First-principles data

Crystal; Symmetry; System; Functional; Remark; Result
Hf-Fe-Sn compound Hf2Fe3Sn; No. 194; neutral vacant Fe site (Vac_{Fe}), 36-atom cell; r2SCAN+rVV10; -; "average DOS within approximately ±0.4 eV of the Fermi level 0.628 states/eV per atom; spin polarization P close to the Fermi level -16.97 %; highest spin moment of any atom 2.579 μ_B"
iron iridium cobalt silicide (Fe4IrCoSi2); No. 115; neutral vacant Ir site (Vac_{Ir}), 32-atom cell; PBEsol; -; "average DOS within approximately ±0.4 eV of the Fermi level 0.601 states/eV per atom; spin polarization P close to the Fermi level 2.86 %; total spin magnetic moment of the cell 36.38 μ_B; highest spin moment of any atom 2.684 μ_B"
La-Pd-Cd compound LaPdCd; No. 157; neutral Cd antisite on the La site (Cd_{La}), 27-atom cell; r2SCAN+SOC; -; average DOS within approximately ±0.4 eV of the Fermi level 0.648 states/eV per atom
tantalum tungsten silicide (TaWSi4); No. 12; Ge atom occupying a Si lattice site (Ge_{Si}) (next to 5 Si, 4 Ta and 1 W), 1 in 24; PBEsol; -; average DOS within approximately ±0.4 eV of the Fermi level 0.249 states/eV per atom
cubic Laves phase Cr2Nb; -; Cu atom occupying a Nb lattice site (Cu_{Nb}), 1 in 8; HSE06; -; average DOS within approximately ±0.4 eV of the Fermi level 0.518 states/eV per atom
Mg-Sc-Zr compound MgSc4Zr; No. 123; Lu atom occupying a Sc lattice site (Lu_{Sc}) (next to 8 Sc and 4 Zr), 1 in 16; r2SCAN+SOC; -; average DOS within approximately ±0.4 eV of the Fermi level 1.358 states/eV per atom
Rh-Ni-Zn compound Rh3NiZn4; No. 123; Ag atom occupying a Rh lattice site (Ag_{Rh}) (8-fold site), 1 in 12; HSE03; doubtful; average DOS within approximately ±0.4 eV of the Fermi level 0.328 states/eV per atom
ordered Cu3In0.5Ga0.5; No. 187; neutral Ga antisite on the Cu site (Ga_{Cu}) (site 2 of 2), 24-atom cell; r2SCAN+D4; -; average DOS within approximately ±0.4 eV of the Fermi level 0.284 states/eV per atom
molybdenum silicide (MoSi); No. 129; neutral H in an interstitial position (H_{i}), 32-atom cell; r2SCAN-L; -; average DOS within approximately ±0.4 eV of the Fermi level 0.365 states/eV per atom
Sc-Pd-Au-Ag compound ScPdAuAg; No. 119; -; GAM; -; average DOS within approximately ±0.4 eV of the Fermi level 0.449 states/eV per atom
MoSiC2; P-4m2; Cr substituting for Mo, 25% Cr; rSCAN; -; "average DOS within approximately ±0.4 eV of the Fermi level 0.445 states/eV per atom; spin polarization P close to the Fermi level 5.95 %; total spin magnetic moment of the cell 3.481 μ_B; highest spin moment of any atom 2.647 μ_B"
Ca-Pt-Zn-Ga compound Ca2PtZn3Ga4; No. 115; Zr atom occupying a Ca lattice site (Zr_{Ca}), 1 in 8; r2SCAN; -; average DOS within approximately ±0.4 eV of the Fermi level 0.381 states/eV per atom